amorphous In-Ga-Zn-O (In:Ga:Zn = 1:3:2), O atom (bonded to 1 In and 2 Ga at 1.84 to 2.15 Å), no defects, quench #6 / LAK on r2SCAN geometries (remark: such values missed their lab check; a learned potential made the glass) / quadrupole coupling C_Q of ¹⁷O 5.08 MHz
amorphous Ga-Zn oxide (Ga:Zn = 2:1), O atom (bonded to 2 Ga and 1 Zn; to 2 Ga without the defect; 3.67 Å from the defect) at an O vacancy with one H 3.6 Å away (charge -1; as H on metal; the missing O was bonded to 2 Ga and 1 Zn; the metals nearest to the vacant site are Ga at 1.5 Å, Ga at 1.6 Å, Zn at 2.1 Å, Ga at 3.2 Å and Ga at 3.2 Å) / LAK on r2SCAN geometries (remark: such values missed their lab check; a learned potential made the glass; metals trap two of the electrons; includes a lasting rearrangement of the glass) / quadrupole coupling C_Q of ¹⁷O -4.82 MHz
amorphous indium-gallium oxide (2:1 In:Ga), O atom (bonded to 2 In and 1 Ga at 1.83 to 2.18 Å), no defects, quench #6 / r2SCAN with semicore states (remark: such values missed their lab check; a learned potential made the glass) / quadrupole coupling C_Q of ¹⁷O 5.28 MHz
amorphous indium-zinc oxide (1:5 In:Zn), O atom (bonded to 4 Zn; 2.39 Å from the defect) at interstitial H (charge -1; as H on metal; nearest metals Zn at 1.7 Å, Zn at 1.8 Å, Zn at 2.2 Å, Zn at 2.7 Å and Zn at 2.7 Å) / HSE06 on r2SCAN geometries (remark: such values missed their lab check; a learned potential made the glass; usually not the lowest form at this charge) / quadrupole coupling C_Q of ¹⁷O -1.54 MHz
amorphous In-Zn oxide (In:Zn = 1:2), O atom (bonded to 1 In and 2 Zn at 1.92 to 2.15 Å), defect-free, quenched sample 7 / LAK on r2SCAN geometries (remark: such values missed their lab check; a learned potential made the glass) / quadrupole coupling C_Q of ¹⁷O 4.20 MHz
amorphous In-Ga-Zn oxide (In:Ga:Zn = 10:1:1), O atom (bonded to 2 In and 1 Ga at 1.86 to 2.10 Å), defect-free, quenched sample 7 / LAK on r2SCAN geometries (remark: such values missed their lab check; a learned potential made the glass) / quadrupole coupling C_Q of ¹⁷O 4.96 MHz
amorphous indium-gallium oxide (1:5 In:Ga), O atom (bonded to 1 In and 2 Ga; 3.43 Å from the defect) at interstitial H (charge +1; as a hydroxyl; nearest metals Ga at 2.3 Å, Ga at 2.5 Å, Ga at 2.5 Å, Ga at 2.7 Å and Ga at 3.2 Å) / LAK on r2SCAN geometries (remark: such values missed their lab check; a learned potential made the glass) / quadrupole coupling C_Q of ¹⁷O 5.55 MHz
amorphous Ga-Zn oxide (Ga:Zn = 1:2), O atom (neighbours Ga at 1.85 Å (which has 4 O), Ga at 1.90 Å (4 O), Zn at 1.94 Å (4 O); 2.88 Å from the defect) at an O vacancy (charge +2; the missing O was bonded to 1 Ga and 3 Zn; nearest metals Zn at 2.1 Å, Ga at 2.3 Å, Zn at 2.5 Å, Zn at 2.7 Å and Zn at 2.9 Å) / DFT-r2SCAN (remark: such values missed their lab check; a learned potential made the glass; includes a lasting rearrangement of the glass) / quadrupole coupling C_Q of ¹⁷O 6.29 MHz / field-gradient asymmetry η 0.67
amorphous In-Ga-Zn oxide (In:Ga:Zn = 1:4:1), O atom (bonded to 2 Ga and 1 Zn at 1.88 to 1.90 Å), defect-free, quenched sample 5 / LAK on r2SCAN geometries (remark: such values missed their lab check; a learned potential made the glass) / quadrupole coupling C_Q of ¹⁷O 3.53 MHz
amorphous gallium-zinc oxide (1:1 Ga:Zn), O atom (bonded to 1 Ga and 2 Zn at 1.83 to 1.96 Å), no defects, quench #5 / r2SCAN with semicore states (remark: such values missed their lab check; a learned potential made the glass; the sign means little, as η is near 1) / quadrupole coupling C_Q of ¹⁷O -4.95 MHz
amorphous In-Ga oxide (In:Ga = 1:2), O atom (bonded to 3 Ga; 3.45 Å from the defect) at an O vacancy (charge 0; the missing O was bonded to 3 Ga; nearest metals Ga at 1.5 Å, In at 2.2 Å, Ga at 2.8 Å, Ga at 2.9 Å and Ga at 3.4 Å) / DFT-r2SCAN (remark: such values missed their lab check; a learned potential made the glass) / quadrupole coupling C_Q of ¹⁷O 5.42 MHz / field-gradient asymmetry η 0.38
amorphous indium-zinc oxide (5:1 In:Zn), O atom (neighbours In at 2.10 Å (which has 5 O), In at 2.12 Å (5 O), In at 2.30 Å (6 O), In at 2.31 Å (5 O); 2.43 Å from the defect) at an O vacancy (charge 0; the missing O was bonded to 4 In; nearest metals In at 1.9 Å, In at 2.3 Å, In at 2.5 Å, In at 2.7 Å and Zn at 3.1 Å) / LAK on r2SCAN geometries (remark: such values missed their lab check; a learned potential made the glass; it may ionize in a larger cell) / quadrupole coupling C_Q of ¹⁷O 2.25 MHz / field-gradient asymmetry η 0.04